alpha-Al$_2$O$_3$, C on the Al site, in the q = +1 charge state / r2SCAN meta-GGA (remark: such values missed their lab check, which had only other elements) / average change in aluminum 2p binding energy from its perfect-crystal value for 3 atoms 2.9 Å from the defect center (initial-state approximation): 0.76 eV / initial-state Al 2p ΔBE referenced to the defect-free host (1 atom, distance to defect center 3.1 Å, algebraic minimum over 2 nonequivalent sites at that distance): 0.50 eV / initial-state Al 2p core-level shift (CLS, binding-energy scale) from pristine bulk for one atom in the shell 3.1 Å from the defect center, higher in value of the shell's 2 site classes: 0.65 eV